Q: What does DFT (r2SCAN) give for the V_O–H_i pair in sinoite (Si2N2O) (charge +1) (remark: the H fills the vacancy)?
A: The Bader charge of Si (mean over 2 atoms 1.7 Å from the defect's centre) is 2.96 e, the Bader charge of N (mean over 6 atoms 2.7 Å from the defect's centre) is -2.29 e, the Bader charge of O (mean over 2 atoms 3.3 Å from the defect's centre) is -1.64 e, the Bader charge of Si (mean over 2 atoms 3.4 Å from the defect's centre) is 3.13 e, the Bader charge of N (mean over 2 atoms 3.6 Å from the defect's centre) is -2.31 e and the Bader charge of Si (one atom 3.6 Å from the defect's centre) is 3.13 e.